Simulation summary

According to r2SCAN+rVV10, orthorhombic LaRuF₇ (space group P2₁2₁2₁, orthorhombic) has a ΔEf of -3.10 eV atom⁻¹. At the r2SCAN+U level, monoclinic KV₄O₈(PO₄)·4H₂O (space group P2/c, monoclinic) shows a volumetric mass density of 2.68 g/cc and an energy relative to the most stable decomposition products of 60 meV atom⁻¹. According to r²SCAN, Ba2V2Se5 (space group Pbam) has a total magnetic moment per atom of 0.00 Bohr magnetons per atom. According to HSE06, rhombohedral Fe₅ZrO₈ (space group R3m, rhombohedral) has a total magnetic moment per atom of 0.86 Bohr magnetons per atom.